Task: estimate the optB88-vdW result for tetragonal Al8 Co1 Rh7 [#139] (close pair).
Answer: density of states within about 0.4 eV of the Fermi energy 0.363 states/eV per atom

Task: estimate the rev-vdW-DF2 result for monoclinic Cu4 S1 Sb4 Se3 Te4 [#6] (remark: doubtful: the gap is so narrow that the bands may be inverted).
Answer: harmonic mean of the directional hole effective masses 0.501 m₀

Task: estimate the PBEsol result for a neutral indium vacancy defect (next to 4 In and 8 Sn) in orthorhombic In3 Sn5 [#47] (32-atom cell, Sn-rich).
Answer: formation energy 0.4 eV

Task: estimate the MACE-MPA-0 (machine-learned potential) result for monoclinic Cu1 Ni2 (001) [#15] (4.0 Å film).
Answer: surface energy σ 1.6 J/m²

Q: What does rev-vdW-DF2 give for tetragonal In2 Rh2 Sn1 [#127]?
A: The density of states within about 0.2 eV of the Fermi energy is 0.466 states/eV per atom.

Task: estimate the PBE0 result for Ca12SnSi3O4 [Im-3m] (remark: doubtful: it includes the strain energy of another functional's geometry).
Answer: ΔH_mix relative to Ca3SnO (Pm-3m) and Ca3SiO (Pm-3m) 2.915 meV atom⁻¹

Q: What does optB88-vdW give for Hf substituting for Ti (site 2 of 3) in Ti5Ru6Zn [C2/m] (1 in 10)?
A: The density of states within about 0.4 eV of the Fermi energy is 0.479 states/eV per atom.

Q: What does PBEsol give for orthorhombic La4 Ni1 Pd2 Pt1 [#25]?
A: The volume per atom is 24 Å³/atom.

Q: What does SOGGA11 give for tetragonal Se4 Sn1 Zn2 [#111]?
A: The electron band mass is 0.22 m₀.

Task: estimate the PBEsol result for a nickel-for-lithium substitution in a sheet of H2 Li1 N1 (25% Ni).
Answer: total spin magnetic moment of the cell 1 μ_B and largest on-site spin moment 0.825 μ_B

Task: estimate the GAM result for a sheet of GaAlSe3.
Answer: conduction band minimum below the vacuum level 4.2 eV

Task: estimate the PBEsol result for orthorhombic Cu2 O8 Pd3 [#44] (remark: doubtful: the cells may differ in a second way, such as a distortion that only some of them made, so their differences needn't come from the stated change).
Answer: shear modulus (VRH average) 46.29 GPa and polycrystalline Young's modulus (Hill) 122.3 GPa

Q: What does HSE06 give for cubic Ag2 Ca1 In1 (110) [#225] (9.8 Å film)?
A: The density of states within about 0.2 eV of the Fermi energy is 0.432 states/eV per atom.

Task: estimate the r2SCAN+SOC result for a neutral carbon vacancy defect (next to 4 Al and 2 Hf) in tetragonal Al1 C2 Hf1 [#123] (32-atom cell).
Answer: density of states within about 0.4 eV of the Fermi energy 0.346 states/eV per atom

Q: What does optB88-vdW give for Sr2TaNb4CO8 [Fmm2] (middle pair)?
A: The density of states within about 0.4 eV of the Fermi energy is 0.207 states/eV per atom.

Q: What does vdW-DF2 give for tetragonal Nb1 Ta7 (100) [#139] (11.6 Å film) (remark: doubtful: it includes the strain energy of another functional's geometry)?
A: The surface energy σ is 2.0 J/m².